First-principles data

[DFT-r2SCAN] Ge(111), with one H on each top Ge atom, recoil ejection of H from the surface, kick along the outward normal to the H atom, which has 1 H-Ge bond to the surface and is outermost, 1.25 nm² cell at 0 K: H–Ge internuclear separation for the bond holding it to the surface before the recoil is applied = 1.55 Å, q(H) of the kicked atom (Bader partitioning, before recoil) = -0.28 e